* Zn:Hf₀.₅Zr₀.₅O₂ in the antipolar Pbca phase, 3.12 cation% Zn, with compensating V_O on 1.56% of O sites, epitaxially strained to the (111) plane of the polar phase at +2% biaxial strain, in its own lowest-energy orientation, single Zr₁₆Hf₁₅ZnO₆₃ SQS: r2SCAN+rVV10 effective number of nearest neighbors of Zn 5.8, average bond length of Zn 2.163 Å, effective number of nearest neighbors of Hf 6.7, average bond length of Hf 2.142 Å, effective number of nearest neighbors of Zr 6.7, average bond length of Zr 2.163 Å
* zincblende ZnO with 4.17% Ga and 2.08% charge-compensating vacancies on the cation sublattice, zero pressure, one Zn₄₅Ga₂O₄₈ SQS: r2SCAN+rVV10 effective number of nearest neighbors of Zn 4.0, average bond length of Zn 1.964 Å, effective number of nearest neighbors of Ga 4.0, average bond length of Ga 1.856 Å, effective number of nearest neighbors of O 3.9, average bond length of O 1.958 Å